We ran transition-state theory on HSE06-D3(BJ)//r²SCAN+rVV10 on the reaction Ge2H6(g) + Cl* → GeH3* + GeH3Cl(g) (exchange with a surface group; the two bonds swap partners) at a surface Ge atom next to Si on Cl-passivated Si(001)-(2×1) (2.36 nm² slab cell) (remark: not checked against measurements; a lower path may exist) and found that its log10 of the rate constant of crossing the barrier in s⁻¹ (from the adsorbed state, 800 °C) is 1.7.
When the reaction Si3H8(g) → SiH(SiH3)2* + H* (dissociative adsorption) at neighbouring atoms of two dimers in one row (bare Si and bare Si) on clean Si(001)-(2×1) surface (2.36 nm² slab cell) is calculated with transition-state theory on r²SCAN+rVV10 (remark: this method missed its lab check on barriers; a barrierless path may exist; a state with two lone dangling bonds may have a lower, spin-polarized form), the log10 of the rate constant of crossing the barrier in s⁻¹ (from the adsorbed state, 800 °C) is 10.8 and the log10 of the rate constant of crossing the barrier in s⁻¹ (from the adsorbed state, 1000 °C) is 11.1.
We ran transition-state theory on r²SCAN+rVV10 on the reaction O-Hf(OEt)3* → O-Hf(OH)(OEt)2* + CH2=CH2 (alkene elimination; following O-H* + Hf(OEt)4 → O-Hf(OEt)3* + EtOH; the grafted Hf is bonded to one O and one OH of the surface) on α-cristobalite SiO2(101) with 4.9 single silanols per nm² (1.63 nm² cell) (remark: not checked against measurements) and found that its log10 of the rate constant of crossing the barrier in s⁻¹ (from an intermediate, 100 °C) is -14.3, its log10 of the rate constant of crossing the barrier in s⁻¹ (from an intermediate, 200 °C) is -8.6, its log10 of the rate constant of crossing the barrier in s⁻¹ (from an intermediate, 300 °C) is -4.8 and its log10 of the rate constant of crossing the barrier in s⁻¹ (from an intermediate, 400 °C) is -2.1.